Calculated properties

formula  case  theory  remark  result
film of cubic Mo$_{3}$Ga(110) on rhombohedral RhF$_{3}$(10$\bar{1}$4)  -  r²SCAN+rVV10 with HSE06 band edges  this method failed a lab check: a barrier's change between two metals on one substrate  electron barrier 1.44 eV; hole barrier 1.76 eV
film of cubic TmMg(110) on cubic Mg$_{2}$Sn(111)  -  r²SCAN+rVV10 with HSE06 band edges  this method failed a lab check: a barrier's change between two metals on one substrate; 4f levels left out  electron barrier -0.11 eV; hole barrier 0.15 eV
CrSi/AlN(000$\bar{1}$) Schottky contact  -  r²SCAN with HSE06 band edges  this method failed its lab check  electron barrier 3.32 eV; hole barrier 2.29 eV
Ca-terminated CaTiO$_{3}$(010)/TiN(001) interface  -  r²SCAN+rVV10 with HSE06 band edges  -  electron barrier 0.30 eV
Bi/GaP(100) Schottky contact  -  r²SCAN with HSE06 band edges  this method failed a lab check: a barrier's change between two contacts on one III–V crystal; this method failed a lab check: a barrier's change between two nitrides or other such compounds on Si or Ge  electron barrier 1.15 eV; hole barrier 1.08 eV
Nb$_{2}$AlC/4H-SiC(0001) Schottky contact  -  r²SCAN with HSE06 band edges  this method failed its lab check  electron barrier 0.59 eV; hole barrier 2.54 eV
NbRh$_{3}$/ZnO(10$\bar{1}$0) Schottky contact  -  r²SCAN with HSE06 band edges  this method failed its lab check  electron barrier 0.04 eV; hole barrier 2.46 eV
Hf$_{2}$Si/α-Ga$_{2}$O$_{3}$(0001) Schottky contact  -  r²SCAN with HSE06 band edges  this method failed its lab check  electron barrier -0.43 eV; hole barrier 5.05 eV
film of cubic Cu$_{3}$Au(111) on hexagonal MoSe$_{2}$(0001)  -  r²SCAN+rVV10 with HSE06 band edges  this method failed a lab check: a barrier's change between two metals on one substrate  electron barrier 0.46 eV; hole barrier 0.95 eV
AlF$_{3}$(11$\bar{2}$0)/Cu(001) interface  -  r²SCAN+rVV10 with HSE06 band edges  -  electron barrier 1.57 eV
a-Ta$_{0.7}$Y$_{0.3}$O$_{1.6}$N$_{0.4}$ deposited on GaN  -  r²SCAN with hybrid band edges  a learned potential made the glass; this method failed a lab check: barrier for electrons  electron barrier 0.981 eV
interstitial H at the Pd(001)/GaN(0001) interface  impurity sheet density 1.42×10¹⁴ cm⁻²  HSE06  the cell has a built-in field; a lone dopant may differ; an idealized interface; the same calculation in r2SCAN failed its lab check on Si and Ge  electron barrier 1.78 eV; hole barrier 1.41 eV
Be(0001) on CaF2(110) (fluorite structure)  -  r²SCAN+rVV10 with HSE06 band edges  -  electron barrier 4.33 eV
ZrGe2 on c-BN(110)  -  r²SCAN with HSE06 band edges  this method failed its lab check  electron barrier 2.48 eV; hole barrier 3.30 eV
Y$_{3}$Si$_{5}$/Si(111) Schottky contact, with interfacial Pd  -  r²SCAN with HSE06 band edges  this method failed its lab check  electron barrier 0.19 eV; hole barrier 0.93 eV
Be on CdTe(001)  -  r²SCAN with HSE06 band edges  this method failed a lab check: a barrier's change between two contacts on one III–V crystal; this method failed a lab check: a barrier's change between two nitrides or other such compounds on Si or Ge  electron barrier 0.47 eV; hole barrier 0.77 eV